Calculated properties

gaseous Y(NEtMe)2(OH) (name: bis(ethylmethylamido)(hydroxo)yttrium) was studied in G0W0@ωB97X-D3(BJ)//ωB97X-D3(BJ) (remark: not checked against measurements), where its binding energy of occupied level 19, counted from the highest, with levels of like energy grouped equals 28.2 eV and its binding energy of occupied level 20, counted from the highest, with levels of like energy grouped equals 31.6 eV. Within G0W0@ωB97X-D3(BJ)//ωB97X-D3(BJ), gaseous ZrCl3(NEtMe) (name: trichloro(ethylmethylamido)zirconium) (remark: not checked against measurements) is found to have a binding energy of occupied level 19, counted from the highest, with levels of like energy grouped of 24.6 eV, a binding energy of occupied level 20, counted from the highest, with levels of like energy grouped of 28.0 eV and a binding energy of occupied level 21, counted from the highest, with levels of like energy grouped of 38.0 eV. Within G0W0@ωB97X-D3(BJ)//ωB97X-D3(BJ), gaseous RhF5 (name: rhodium pentafluoride) (remark: not checked against measurements) is found to have a binding energy of occupied level 19, counted from the highest, with levels of like energy grouped of 36.1 eV, a binding energy of occupied level 20, counted from the highest, with levels of like energy grouped of 36.7 eV and a binding energy of occupied level 21, counted from the highest, with levels of like energy grouped of 37.7 eV. gaseous Co(C2H4)2 (name: bis(ethylene)cobalt) was studied in G0W0@ωB97X-D3(BJ)//ωB97X-D3(BJ) (remark: not checked against measurements; spin-contaminated), where its binding energy of occupied level 19, counted from the highest, with levels of like energy grouped equals 24.1 eV. gaseous SiF2(OtBu) (name: (tert-butoxo)difluorosilicon) was studied in G0W0@ωB97X-D3(BJ)//ωB97X-D3(BJ) (remark: not checked against measurements), where its binding energy of occupied level 19, counted from the highest, with levels of like energy grouped equals 17.1 eV, its binding energy of occupied level 20, counted from the highest, with levels of like energy grouped equals 17.5 eV, its binding energy of occupied level 21, counted from the highest, with levels of like energy grouped equals 18.7 eV, its binding energy of occupied level 22, counted from the highest, with levels of like energy grouped equals 20.1 eV, its binding energy of occupied level 23, counted from the highest, with levels of like energy grouped equals 23.0 eV and its binding energy of occupied level 24, counted from the highest, with levels of like energy grouped equals 25.7 eV. gaseous Ru(C2Me2)(CO)4 (name: (2-butyne)tetracarbonylruthenium) was studied in G0W0@ωB97X-D3(BJ)//ωB97X-D3(BJ) (remark: not checked against measurements), where its binding energy of occupied level 19, counted from the highest, with levels of like energy grouped equals 19.3 eV, its binding energy of occupied level 20, counted from the highest, with levels of like energy grouped equals 21.7 eV, its binding energy of occupied level 21, counted from the highest, with levels of like energy grouped equals 23.6 eV, its binding energy of occupied level 22, counted from the highest, with levels of like energy grouped equals 24.8 eV and its binding energy of occupied level 23, counted from the highest, with levels of like energy grouped equals 34.8 eV. gaseous Si(iBu)F2 (name: difluoro(isobutyl)silicon) was studied in G0W0@ωB97X-D3(BJ)//ωB97X-D3(BJ) (remark: not checked against measurements), where its binding energy of occupied level 19, counted from the highest, with levels of like energy grouped equals 19.5 eV, its binding energy of occupied level 20, counted from the highest, with levels of like energy grouped equals 22.7 eV, its binding energy of occupied level 21, counted from the highest, with levels of like energy grouped equals 25.8 eV and its binding energy of occupied level 22, counted from the highest, with levels of like energy grouped equals 37.1 eV. Within G0W0@ωB97X-D3(BJ)//ωB97X-D3(BJ), gaseous LaCl2(NMe2) (name: dichloro(dimethylamido)lanthanum) (remark: not checked against measurements) is found to have a binding energy of occupied level 19, counted from the highest, with levels of like energy grouped of 27.9 eV.